Formula & Space group & Theory & Result \\
\hline
Li3CeBi2Se6 & C2/m, #12 & r2SCAN meta-GGA & mean Bader charge (Li) 0.91 e; mean Bader charge (Ce) 1.80 e; mean Bader charge (Bi) 1.17 e; mean Bader charge (Se) -1.15 e \\
Ba2PdAu4Ge3 & P-4m2 & r2SCAN meta-GGA & mean Bader charge (Ba) 1.34 e; mean Bader charge (Pd) -0.27 e; mean Bader charge (Au) -0.70 e; mean Bader charge (Ge) 0.13 e \\
Ba2YPd3Sb4 & P-4m2, #115 & r2SCAN+rVV10 & mean Bader charge (Ba) 1.29 e; mean Bader charge (Y) 1.63 e; mean Bader charge (Pd) -0.69 e; mean Bader charge (Sb) -0.53 e \\
Ti6NiRh & I4/mmm, #139 & r2SCAN meta-GGA & mean Bader charge (Ti) 0.56 e; mean Bader charge (Ni) -1.26 e; mean Bader charge (Rh) -1.87 e \\
ZrPt6In & P4/mmm, #123 & r2SCAN meta-GGA & mean Bader charge (Zr) 1.97 e; mean Bader charge (Pt) -0.51 e; mean Bader charge (In) 1.11 e \\
Sr2CrO4Cl & Pbcm, #57 & r2SCAN+U & mean Bader charge (Sr) 1.66 e; mean Bader charge (Cr) 2.07 e; mean Bader charge (Cl) -0.82 e; mean Bader charge (O) -1.14 e \\
Cd3BeTe4 & P-43m, #215 & r2SCAN+rVV10 & mean Bader charge (Cd) 0.59 e; mean Bader charge (Be) 1.55 e; mean Bader charge (Te) -0.83 e \\
LaTiAlGe2 & I-4m2 & r2SCAN meta-GGA & mean Bader charge (La) 1.39 e; mean Bader charge (Ti) 1.15 e; mean Bader charge (Al) 1.16 e; mean Bader charge (Ge) -1.85 e \\